First-principles data

* GaAl4As5 (Imm2): GFN1-xTB (tight binding) bulk modulus B_0 65 GPa
* MgSnF6 (Fm-3m): DFT (PBEsol) bulk modulus B_0 79 GPa
* RuW3O8 (Immm): DFT (PBEsol) bulk modulus B_0 285 GPa
* ZrSn2O6 (P-31m): PET-OMAD-S (machine-learned potential) bulk modulus B_0 187 GPa
* LiBiCl6 (P312): HSE06 hybrid DFT bulk modulus B_0 13 GPa
* CuHg2AlSe4 (I-4): SevenNet-l3i5 (machine-learned potential) bulk modulus B_0 50 GPa
* Ag4SrP2 (R-3m): DFT (PBEsol) bulk modulus B_0 78 GPa
* Sc2Ga (I4/mmm): HSE06 hybrid DFT bulk modulus B_0 72 GPa
* In2GeSTe2 (P3m1): PET-OMat-S (machine-learned potential) bulk modulus B_0 36 GPa
* Au7Ga (Fm-3m): PET-OMat-S (machine-learned potential) bulk modulus B_0 123 GPa
* HgZrPd (P4/nmm): SevenNet-l3i5 (machine-learned potential) bulk modulus B_0 67 GPa
* GaB2P3 (Imm2): DFT (PBEsol) bulk modulus B_0 133 GPa
* SrLa2ZrO6 (R3): r2SCAN meta-GGA bulk modulus B_0 110 GPa
* SrTiPd2Al (I-4m2): DFT (PBEsol) bulk modulus B_0 87 GPa
* HfTaNb (I4mm): PET-OMat-S (machine-learned potential) bulk modulus B_0 132 GPa
* Zn2SnS4 (I-4): HSE06 hybrid DFT bulk modulus B_0 41 GPa
* RbAuS2 (P4/mbm): DFT (PBEsol) bulk modulus B_0 26 GPa
* Mg2As2S4BrCl (Cm): DFT (PBEsol) bulk modulus B_0 34 GPa
* Ba2CuAu (R3m): DFT (PBEsol) bulk modulus B_0 19 GPa
* Ba6TiO8 (Fm-3m): PET-MAD-S 1.6+D3(BJ) (machine-learned potential) bulk modulus B_0 86 GPa
* RuCuAl2 (Fm-3m): PET-OMat-S (machine-learned potential) bulk modulus B_0 159 GPa
* RuRh2 (Immm): MACE-MPA-0 (machine-learned potential) bulk modulus B_0 312 GPa
* AlSiO3 (P-31m): MACE-MPA-0+D3(BJ) (machine-learned potential) bulk modulus B_0 141 GPa
* Ti3Pt3Ge2Pb (I-4m2): DFT (PBEsol) bulk modulus B_0 156 GPa
* BaLaZn3In (P3m1): HSE12 bulk modulus B_0 39 GPa
* TiTaMoIr (F-43m): PET-OMat-S (machine-learned potential) bulk modulus B_0 225 GPa
* Pb3Cd2SeTe4 (R-3m): DFT (PBEsol) bulk modulus B_0 51 GPa
* HgAs2 (Pna21): DFT (PBEsol) bulk modulus B_0 49 GPa
* CoAg5 (P4/mmm): EAM (force field) bulk modulus B_0 113 GPa
* BaPtGa (P-6m2): DFT (PBEsol) bulk modulus B_0 62 GPa
* HfZrGe2 (P4/mmm): PET-OMAD-S (machine-learned potential) bulk modulus B_0 116 GPa
* Mo4CoSi (I422): MACE-MPA-0 (machine-learned potential) bulk modulus B_0 275 GPa